{"formula": "single Ag-for-Si substitution in the terminating Si plane of IrSi(011)", "case": "axis convention b < a < c", "xc": "rev-vdW-DF2", "vertical offset of Ag above the highest atoms of the clean substrate [Å]": 0.65, "off-site displacement of Ag [Å]": 0.65, "closest silver–iridium contact distance [Å]": 2.75, "closest silver–silicon contact distance [Å]": 2.87, "QTAIM charge of Ag [e]": 0.11, "largest atomic displacement in the host lattice [Å]": 0.21}
{"formula": "gaseous C4H2", "case": "name: butadiyne", "xc": "ωB97M-V//ωB97X-D3(BJ)", "remark": "the ion is at best metastable", "C 2p weight in the excess-electron MO of the relaxed anion [%]": 83, "C 2s weight in the excess-electron MO of the relaxed anion [%]": 7, "H 1s weight in the excess-electron MO of the relaxed anion [%]": 6, "proportion of the additional electron's orbital in the relaxed negative ion not described by the free atoms' occupied shells [%]": 4, "RMS radius of the excess-electron orbital in the relaxed anion [Å]": 2.3}
{"formula": "CH3C(N)NH2/CoAl(110) with mixed Al/Co termination", "xc": "optB88-vdW//rev-vdW-DF2", "remark": "the same calculation in rev-vdW-DF2 missed its lab check", "formation energy E_f with respect to gaseous CH4, NH3 and H2 [eV]": 0.84}
{"formula": "gas-phase dissociation Pt(CO)2(CNMe)⁻ → Pt(CO)2⁻ + CNMe", "case": "CNMe: methyl isocyanide", "xc": "ωB97M-V//ωB97X-D3(BJ)", "remark": "not checked against measurements", "dissociation energy D_0 [eV]": 0.93}
{"formula": "breaking of the Zr-O bond in a cluster model of ZrO2, Zr(OH)2F-OZr(OH)3, by HF with H3O⁺ participation in the aqueous phase", "case": "route starting with metal binding of the new group, in 1 M pre-associated etchant with 3 extra explicit solvent waters", "xc": "ωB97M-V/SMD//B3LYP-D4", "remark": "this method missed its lab check; includes the metal's uptake of water; the metal may hold too few waters; forms with a further bridge, which can be much lower, were left out", "relative electronic energy of the pre-reactive complex (separated reactants set to zero) [kJ/mol]": -195.3, "electronic energy of the Zr–F bond-forming first transition state with respect to the separated reactants [kJ/mol]": -181.6, "electronic energy change from the separated reactants to the first intermediate (metal bearing a new group other than water, bond still intact) [kJ/mol]": -254.4, "electronic energy of the second transition state (2 hydrogen transfers) with respect to the isolated reactants [kJ/mol]": -195.4, "electronic energy of the second intermediate (bond intact, new non-water ligand on the metal) relative to separated reactants [kJ/mol]": -265.4, "ΔE(TS3) vs. separated reactants (2 H transfers) [kJ/mol]": -205.4}
{"formula": "monoclinic (P21/c) ZrO2 with La on 6.25% and Si on 3.12% of cation sites and compensating vacancies on 1.56% of O sites", "case": "stress-free, Zr29La2SiO63 SQS supercell, one configuration", "xc": "r2SCAN+rVV10", "remark": "the monoclinic phase is strongly distorted", "effective coordination number of O": 3.1, "average bond distance of O to its bonded neighbors [Å]": 2.112}
{"formula": "first transition state for Si-N bond cleavage by HF with H3O⁺ in the SiCN cluster model Si(CH3)2(NH2)-NHSiH3 in water", "case": "3 further explicit waters, etchant at 1 mol/L, its parts already together, associative path; at this point: Si-F forms and H transfer", "xc": "ωB97M-V/SMD//B3LYP-D4", "WBI of the Si–N bond to the leaving group": 0.79, "IAO atomic charge at the Si centre [e]": 1.59, "IAO charge q(N) of the leaving atom [e]": -1.15, "Wiberg bond index (WBI) for the incipient Si–F bond": 0.14}
{"formula": "anatase (titanium dioxide)", "case": "Cl_i diffusion, path: the lowest for long-range travel within one plane, charge -1", "xc": "DFT (PBEsol)", "remark": "a rival form or path lies close; not checked against measurements", "activation volume for migration (positive when the barrier increases with pressure) [Å^3]": -4.8, "biaxial strain sensitivity of the activation energy for migration, (001) plane, tension positive [meV/%]": -62, "min. dE_m/dε over orientations (uniaxial stress ∥ [100], tensile ε > 0) [meV/%]": -75, "maximum strain derivative of the migration barrier over orientations, uniaxial stress along [100] (tensile strain positive) [meV/%]": 24}
{"formula": "solid Sr(C14H23)2(thf) (C14H23 has SMILES CC(C)c1cc(C(C)C)c(C(C)C)[cH-]1)", "case": "molecular crystal, space group C2/c, Z = 2 in the primitive cell", "xc": "PBE0-D4//rev-vdW-DF2", "remark": "the same calculation in rev-vdW-DF2 missed its lab check on differences between like compounds", "vibrationless sublimation energy Δ_subE at 0 K [kJ/mol]": 150.8, "enthalpy of sublimation at 298 K, estimated as the static sublimation energy minus 2RT [kJ/mol]": 145.9, "D4 dispersion contribution to the static sublimation energy [kJ/mol]": 163.1}
{"formula": "H at an interstitial site in amorphous In-Ga oxide (In:Ga = 3:1 at. ratio)", "case": "averaged across samples", "xc": "HISS + transition-state theory with r2SCAN prefactors", "remark": "a learned potential made the glass; the activation energy is too high, to judge by measurements", "log₁₀(D / cm² s⁻¹) at 100 °C for E_F = E_CBM, including trapping at q = -1": -18.8, "log₁₀(D / cm² s⁻¹) at 200 °C for E_F = E_CBM, including trapping at q = -1": -15.1, "log₁₀(D / cm² s⁻¹) at 300 °C for E_F = E_CBM, including trapping at q = -1": -12.7, "log₁₀(D / cm² s⁻¹) at 400 °C for E_F = E_CBM, including trapping at q = -1": -11.0}
{"formula": "Co(acac)3/SiH3Cl thermal ALD process for CoSi on CoSi(100) with mixed Co/Si termination", "case": "doses: 10 Pa for 2 s then 100 Pa for 10 s, with 5 s purges, acac: acetylacetonate", "xc": "a mean-field microkinetic model on rev-vdW-DF2 (worse than guessing on published processes)", "remark": "this model missed its lab check; the model has no sink for the precursor's carbon, so any that stays limits growth; no growth of CoSi, with solid SiO2 favoured; that may be false, as this functional puts deposition too far uphill", "net Co growth per cycle at 100 °C [atoms/nm²]": 0.00, "net Si growth per cycle at 100 °C [atoms/nm²]": 0.00}
{"formula": "Mo(110) with half a monolayer of O adsorbed at three-fold hollows in a (2×1) pattern", "case": "F atom (bonded to H, and to Mo of the surface; donating an H bond to O) of intact adsorbed HF, adsorption density 0.89 nm⁻²", "xc": "RPBE ΔSCF on r2SCAN+rVV10 geometries", "remark": "not checked against measurements; at best metastable, as a reacted form is lower", "ΔBE(F 1s) vs. F bonded to H in HF(g) (adsorbate-free surface work function Φ added) [eV]": -3.38}